First-principles data

* elementary step MoO2F2* → MoOF2* + O* on O-covered Mo(110) with 10.7 preadsorbed O atoms per nm², slab cell with a surface area of 1.12 nm²: r²SCAN+rVV10//rev-vdW-DF2 (remark: the same calculation in rev-vdW-DF2 missed its lab check on clean surfaces' barriers; the layer has a lower arrangement that the search missed; the barrier may be far too high, as the path may not begin at the reactant's lowest pose; the layer rearranges into a higher form than its reference, and a lower one may exist; the clean surface was searched harder than the layer) change in transition-state energy from the clean surface, with both energies relative to the gas 2.35 eV
* α-gallium(III) nitride, P_N–Cd_Ga center, charge 0, spin 1/2, about Cs symmetry, nucleus: Ga with 4 N at 1.92 to 1.96 Å, 5.04 Å from the atom with the most spin, mean of 2 alike: PBEsol on HSE06 geometries nuclear quadrupole coupling constant (NQCC) of gallium-69 8.47 MHz, Voronoi spin population of the atom 0.006 electrons
* beta-silicon nitride, H_i–Mg_Si center, spin-polarized, total moment 1 μB at charge state 0 and 0 μB at charge state -1, not the lowest-energy structure but a metastable one at charge state 0: r²SCAN (remark: depends on the cell's size; such values missed their lab check) E_rel (q = 0, from the q = -1 geometry) 0.24 eV, Huang–Rhys factor in charge state 0, starting from the geometry of charge state -1 2.2, effective phonon frequency ħΩ for charge state 0 in the 0/-1 configuration coordinate diagram 54 meV, E_rel (q = -1, from the q = 0 geometry) 0.26 eV, Huang–Rhys factor in charge state -1, starting from the geometry of charge state 0 2.3, effective phonon frequency ħΩ for charge state -1 in the 0/-1 configuration coordinate diagram 67 meV
* perovskite (SrZrO3)_8 cell with Mg occupying 1 and W occupying 1 of the Zr positions, lowest-energy arrangement identified, zero stress, space group P-1: r²SCAN+rVV10 (remark: not checked against measurements) O-projected weight of the valence band edge 0.93, Sr-projected weight of the valence band edge 0.05, CBM W fraction 0.62, CBM O fraction 0.20, CBM Zr fraction 0.17